Simulation summary

According to HSE06 on r2SCAN geometries, an O atom (bonded to 3 In and 1 Zn; 3.43 Å from the defect) at an O vacancy holding one H (charge +1; as H on metal; the missing O was bonded to 1 In and 3 Zn; nearest metals Zn at 1.9 Å, Zn at 2.3 Å, In at 2.6 Å, Zn at 2.9 Å and Ga at 3.2 Å) in InGaZnO$_{4}$ quenched into the amorphous state at 270 K ps⁻¹ (remark: such values missed their lab check; a learned potential made the glass; includes a lasting rearrangement of the glass) has a nuclear quadrupole coupling constant C_Q of ¹⁷O of 3.23 MHz.

At the PBEsol level, cubic Rh (Fm$\bar{3}$m) (under uniaxial tension along [111], all other stress components relaxed) shows a true axial stress σ$_{t}$ under 1% tensile strain of 5.01 GPa, a true axial stress σ$_{t}$ under 2.5% tensile strain of 11.8 GPa, a true axial stress σ$_{t}$ under 5% tensile strain of 21.5 GPa and a true axial stress σ$_{t}$ under 7.5% tensile strain of 29.0 GPa.

At the transition-state theory on r2SCAN+rVV10 level, the reaction AsH3 → AsH2* + H* (opening one of the surface's Si-O bonds) on dehydrated amorphous SiO$_{2}$ with 1.4 free OH groups per nm² and strained, exposed Si atoms (1.45 nm² supercell, gas pressure 10 Pa) (remark: this method missed its lab check on sticking probabilities; one patch of a glass that a learned potential made; the product can fall back, so it assumes a further step that takes 1 s; the slab has a lower form; with estimated vibrations) shows a log10 of the net rate per site in s⁻¹ at 150 °C, ignoring competing reactions of -10.9, a log10 of the net rate per site in s⁻¹ at 250 °C, ignoring competing reactions of -8.7, a log10 of the net rate per site in s⁻¹ at 350 °C, ignoring competing reactions of -7.6 and a log10 of the net rate per site in s⁻¹ at 450 °C, ignoring competing reactions of -7.8.

At the r2SCAN on r2SCAN+rVV10 geometries level, a vacancy of Li at the 180° domain wall on (11-20) in R3c LiNbO3 (wall of Y type, charge -1, defect at (0.25, 0.25, 0.25) in the non-polar parent phase's rhombohedral cell, coverage of one defect per 82 Å² of wall) (remark: not checked against measurements; uncorrected for its images' field, which can attract the wall) shows a ΔE‡ of the domain-wall step through the defect, easier direction of 0.099 eV, a barrier to the wall stepping through the defect in the less favourable direction of 0.155 eV, a highest overall energy barrier for domain-wall motion past the defect in the easier direction of 0.317 eV and an overall migration barrier of the domain wall past the defect in the harder direction of 0.319 eV.

At the r2SCAN+rVV10 level, a C atom (in C11H24N3Zr; bonded to 3 H and N; C-N 1.45 Å; one of 2 alike) of reacted ZrCp(NMe2)3 (turned into C11H24N3Zr (with H from the slab, on O)) on Si(100)-(2×1), with one OH and one H on each dimer, and every OH on the same side of the row (coverage 0.85 per nm²) (remark: other products may be lower) shows a minimum C–H bond length of 1.09 angstrom, a distance from C to its farthest bonded H neighbor of 1.10 angstrom and a z coordinate relative to the highest non-hydrogen atom of the slab without adsorbate of 0.3 angstrom.

According to optB88-vdW//rev-vdW-DF2, the reaction AlH(N(CH3)2)2* → AlH(N(CH3)2)* + N(CH3)2* on Al/Co-terminated CoAl(110) (remark: the same calculation in rev-vdW-DF2 missed its lab check) has an E$_{a}$ from the adsorbed reactant of 0.74 eV and a transition-state energy referenced to the vapour-phase reactant of -2.54 eV.

At the B2GP-PLYP-D3(BJ)//ωB97X-D3(BJ) level, gaseous PtO3 (name: platinum trioxide) (remark: the singlet is spin-contaminated, so the true gap is probably about twice this) shows a singlet energy relative to the triplet (without ZPE) of 1.01 eV.

At the PBEsol level, monoclinic HfO$_{2}$ of space group P21/c doped with Al (12.5% of cation sites) and Ce (6.25% of cation sites), compensated by vacancies on 3.12% of O sites (zero pressure, one Hf$_{26}$Al$_{4}$Ce$_{2}$O$_{62}$ SQS) (remark: not checked against measurements) shows an energy referenced to the polar Pca21 structure of -53.8 meV per formula unit.